Computed values

| Compound | System | Theory | Remark | Core-level O 1s binding energy (from the vacuum level of the adsorbate-free surface, calibrated to one measured line) [eV] | Core-level O 1s binding-energy shift (relative to the substrate's own line) [eV] |
|---|---|---|---|---|---|
| SiO2(101) (α-cristobalite, single SiOH: 4.9 nm⁻²) | surface O atom (bonded to H and Si, and to Ni of the adsorbate; 0.3 Å below the adsorbate-free surface's top heavy atom) beside the adsorbed product of the step O-Ni(C5H5)* + H2S → O-Ni(SH)* + CpH (earlier: NiCp2 binds at O-H and loses Cp as CpH), surface coverage 0.61 nm⁻² | HSE06 ΔSCF on r2SCAN+rVV10 geometries | its lab check passed, but had no case like this; the product may have lower forms | 539.86 | 1.91 |
| hydroxylated monoclinic HfO2(-111), with 2.3 terminal OH and 2.3 bridging OH per nm² | O atom (in C8H19N2OW; bonded to H and W, and to Hf of the surface) of the adsorbed product of the step O-W(NtBu)2(NMe2)* + H2O → O-W(NtBu)2(OH)* + HNMe2 (earlier: W(NtBu)2(NMe2)2 binds at O-H and loses NMe2 as HNMe2), coverage 0.76 per nm² | PBEsol ΔSCF on r2SCAN+rVV10 geometries | its lab check passed, but had no case like this; the product may have lower forms | 537.53 | 2.18 |